We ran r2SCAN-D4//ωB97X-D3(BJ) on dissociative electron attachment to gas-phase Ir(O)H2 yielding O⁻ and IrH2 (remark: not checked against measurements) and found that its thermodynamic threshold (T = 0 K) is 3.46 eV.

When the dissociation of SiOC(CH3)(CHC(CH3)(O))* into acac* and Si* on Ru(10-11) (acac: acetylacetonate) is calculated with RPBE//rev-vdW-DF2, the activation energy from the adsorbed reactant is 0.91 eV.

When an isolated pair of neutral Sc and Pd atoms (lowest electronic state found, relative to the separate atoms) is calculated with scalar-relativistic LDA (remark: not checked against measurements), the E_int at R = 0.25 Å is 9950.6 eV, the E_int at R = 0.3 Å is 6607.1 eV, the E_int at R = 0.35 Å is 4430.7 eV, the E_int at R = 0.4 Å is 3094.0 eV, the E_int at R = 0.45 Å is 2228.9 eV and the E_int at R = 0.5 Å is 1644.9 eV.

We ran PBEsol on interstitial F at the coincidence interface of NiAl(110) with Ta-terminated WC-type TaN(0001) (one solute atom per 1.51 nm², matched at 13:20 surface cells, rotated by 16.1°, TaN strained by 1.5% and -0.6%) (remark: the same calculation in r2SCAN missed its lab check; an idealized interface, with no sites tried inside the TaN; the conductor would break within itself first) and found that its solute-induced change in the work of separation per solute atom in the Rice-Wang model, solute on the NiAl side after fracture (negative = embrittling) is -2.37 eV.

When a Ga atom (bonded to 4 O; 3.22 Å from the defect) at an O vacancy holding two H (charge 0; as two H on metals; the missing O was bonded to 2 In and 2 Zn; nearest metals In at 1.9 Å, In at 2.2 Å, Zn at 2.3 Å, Zn at 2.3 Å and Ga at 3.4 Å) in low-density non-crystalline InGaZnO4 (mass density 5.24 g/cm³) is calculated with r²SCAN (remark: such values missed their lab check; a learned potential made the glass), the ⁷¹Ga quadrupolar coupling constant C_Q is 26.0 MHz and the quadrupole asymmetry parameter η is 0.60.

When the decomposition of CH2N* into HCN* and H* over Si/Ti-terminated TiSi2(131) in the C54 phase (lattice constants ordered a < b < c) is calculated with RPBE//rev-vdW-DF2, the activation energy from the adsorbed reactant is 1.25 eV.

We ran HSE06 on r2SCAN+rVV10 geometries on the 180° domain wall on (100) in polar orthorhombic (Pca21) Hf0.5Zr0.5O2 (with the tetragonal pattern reversed and the polar layers in register, cations ordered in planes that alternate along c, at -3% biaxial strain across the polar axis) (remark: not checked against measurements) and found that its wall energy is 147.4 mJ/m² and its Eb for moving the whole wall by one step via oxygen crossing the cation plane is 55.3 mJ/m².

When the gas-phase reaction SiCl3(CH2CH2CH3) + Si(O)(OSiH3)3 → SiCl3(CHCH2CH3) + Si(OH)(OSiH3)3 (second reactant: a molecular model of a non-bridging oxygen, which is an Si-O radical; surface modeled: silica) is calculated with ωB97M-V//ωB97X-D3(BJ), the ratio of the Eckart tunneling-corrected to the uncorrected rate constant for the highest TS at 100 °C is 1, the ratio of the Eckart tunneling-corrected to the uncorrected rate constant for the highest TS at 200 °C is 1, the ratio of the Eckart tunneling-corrected to the uncorrected rate constant for the highest TS at 300 °C is 1 and the ratio of the Eckart tunneling-corrected to the uncorrected rate constant for the highest TS at 400 °C is 1.

When a near-interface Si dangling bond with two C and one N back-bonds at nitrided SiO2 on 4H-SiC(11-20) (0.6 Å into the 4H-SiC from interface 2, total charge 0, reaction: Si• + NH3 → Si-NH2 + H) is calculated with LC-ωPBE (remark: one path at one site in one model; the bonds that change differ from those named; an end point may not be fully relaxed; not checked against measurements), the IS energy referenced to the separated reactants, neutral dangling bond and gas-phase NH3 is -0.31 eV, the transition-state energy relative to the isolated neutral dangling bond and gas-phase NH3 is 1.35 eV and the EFS relative to neutral DB + NH3(g) is 0.65 eV.

We ran RPBE on rescaled r2SCAN geometries on a freestanding 1.27-nm-thick (10-10)-oriented thin film of hexagonal TaN (tantalum(III) nitride) (P-6m2) (asymmetric slab of 10 atomic layers, Ta-terminated top surface) (remark: this method missed its lab check on elements' work functions) and found that its electron work function W, mean of the top and bottom sides is 5.19 eV.

We ran PBE0-D3(BJ)/SMD//B3LYP-D4 on the aqueous cleavage of the Si-O bond of SiF3-OSi(CH3)3 (a cluster model of a silylated oxide or low-k film) by HF2⁻ (3 further explicit waters, etchant at 1 mol/L, an alternative to the lowest path found, associative path) (remark: this method missed its lab check; rough, as a constrained structure stands in for a saddle) and found that its ΔG‡ at 25 °C (maximum rise in G from the reactants or any prior minimum) is 34.3 kJ mol⁻¹.

When the gas-phase dissociative ionization e⁻ + RhCp(N2) → Rh(N2)⁺ + Cp + 2 e⁻ is calculated with B2GP-PLYP-D3(BJ)//ωB97X-D3(BJ) (remark: not checked against measurements; a ground state's spin is unsure), the thermodynamic threshold (T = 0 K) is 10.57 eV.

When the Σ9 (7 7 10)/(-1 -1 14)[1-10] asymmetric tilt grain boundary in bcc W is calculated with PBEsol (remark: not checked against measurements), the separation energy is 5.33 J/m2.

We ran HSE06-D3(BJ)//r2SCAN+rVV10 on the reaction O-H* + AlEt3 → O-AlEt2* + C2H6 (first ligand exchange) on amorphous HfO2 surface with an OH density of 6.7 nm⁻² (slab model with a 1.19 nm² lateral cell) (remark: not checked against measurements; one patch of a glass that a learned potential made) and found that its binding energy before reaction (negative if bound) is -2.14 eV, its reaction energy from separated reactants to separated products is -3.36 eV, its energy of reaction from isolated reactants to isolated products, at the best site identified is -3.61 eV, its ΔE_rxn from the separated reactants to the adsorbed products, prior to desorption is -3.76 eV and its energy of desorption of the gaseous product is 0.40 eV.

We ran HSE06 on r2SCAN geometries on an O atom (bonded to 1 Ga and 3 Zn at 1.86 to 2.19 Å) in amorphous Ga-Zn-O with Ga:Zn = 1:5 (quenched, defect-free, sample ID 1) (remark: such values missed their lab check; a learned potential made the glass) and found that its oxygen-17 quadrupolar coupling C_Q is -2.33 MHz.

When P on N's site next to interstitial Ga in wurtzite GaN (P63mc) (charge +1, atom: Ga with 2 N at 1.90 to 2.18 Å, 4 Ga at 2.24 to 2.62 Å and 1 P at 2.32 Å, part of the defect) is calculated with HSE06 ΔSCF on r2SCAN geometries (remark: such values missed their lab check, which had only other elements), the Ga 2p binding energy shift with respect to the pristine bulk is 0.46 eV.

We ran HSE06 on r2SCAN geometries on interstitial Cu at the perfect screw dislocation in Si (Fd-3m) (Burgers vector 1/2⟨110⟩, line along ⟨110⟩, core structure: glide set, reconstructed with a double period, one defect per 15.4 Å of line) (remark: not checked against measurements) and found that its thermodynamically stable defect charge state at the core, midgap Fermi level is 1 e, its thermodynamically stable defect charge state in bulk, midgap Fermi level is 1 e, its (+1/0) transition level above the bulk valence band maximum for the defect at the dislocation core is 0.77 eV and its +1/0 charge-state transition energy in the bulk crystal, away from the dislocation, referenced to the bulk valence band edge is 1.05 eV.

When diffusion of the W_{Pt}-Vac_{Pt} complex in cubic Pt (platinum) (Fm-3m) (path: the lowest for long-range travel) is calculated with RPBE (remark: the same calculation in PBEsol missed its lab check), the lowest eigenvalue of the saddle-point elastic dipole tensor relative to the orientation-averaged ground state (positive for lattice expansion) is 0.5 eV, the ΔP2 (ΔP1 ≤ ΔP2 ≤ ΔP3), principal values of the saddle-point elastic dipole minus the orientation-averaged ground-state dipole, positive = expansive is 4.9 eV and the largest principal value of the saddle-point elastic dipole tensor relative to the orientationally averaged ground-state dipole tensor (positive for lattice expansion) is 12.6 eV.

We ran scalar-relativistic r2SCAN on the isolated neutral B–Ir diatomic system (lowest state identified, negative values mean the iridium end is negative) and found that its dipole moment at a separation of 1.1 Å is 1.74 D, its dipole moment at a separation of 1.2 Å is 2.07 D, its dipole moment at a separation of 1.3 Å is 2.28 D, its dipole moment at a separation of 1.4 Å is 2.43 D and its dipole moment at a separation of 1.5 Å is 1.51 D.

We ran B2GP-PLYP-D3(BJ)//ωB97X-D3(BJ) on RuCl2(NH2)⁻ formation by electron attachment to gas-phase RuCl3(NH2) with loss of a neutral chlorine atom (remark: not checked against measurements) and found that its thermodynamic threshold (T = 0 K) is 0.35 eV.

We ran r2SCAN-D4//ωB97X-D3(BJ) on the gas-phase formation of MoO2(C2H5)Cl and Al(C2H5)2Cl from MoO2Cl2 and Al(C2H5)3 via ligand exchange (remark: not checked against measurements) and found that its 298 K reaction enthalpy is -63.0 kJ mol⁻¹.

When perovskite CaTiO3 with 1 Al_Ti and 1 Ta_Ti substitutions in 8 formula units (lowest-energy arrangement identified, zero stress, space group P-1) is calculated with HSE06 on r2SCAN+rVV10 geometries (remark: not checked against measurements), the calculated E_gap is 3.87 eV.

We ran HSE06 ΔSCF on r2SCAN+rVV10 geometries on a C atom (in a molecule with no bond to the surface; bonded to 2 H, O and C; one of 4 alike) of intact adsorbed Si(OEt)4 on amorphous SiO2 with 4.1 OH per nm² (coverage 0.69 per nm²) (remark: its lab check passed, but had no case like this; one small patch, and a learned potential made the glass; the surface is metastable, as it has a lower form) and found that its C 1s core-electron binding energy (CEBE) from the adsorbate-free substrate's vacuum level on a scale anchored to one measured line is 292.26 eV.

We ran binary-encounter-Bethe (BEB) theory on Hartree-Fock orbitals with an ωB97M-V threshold on gaseous Al(NH2)3 (name: triamidoaluminium) (remark: not checked against measurements) and found that its maximum of the total ionization cross section σ_ion(E) for electron collisions is 10.8 Å² and its electron energy at the peak of the ionisation cross section is 74 eV.